compound, symmetry, functional, result
Sr5Al2Sb6, Pnma, r²SCAN+rVV10, mean Sr Bader volume 21.2 Å^3; mean Al Bader volume 10.9 Å^3; mean Sb Bader volume 49.0 Å^3
C12H13B2N, P-1, r²SCAN+rVV10, electron effective mass at 15° from the normal to the ab plane 5.9 m_e; electron m* at 15° relative to the a axis 9.7 m_e; electron effective mass m_e* (15° off the b-axis) 19 m_e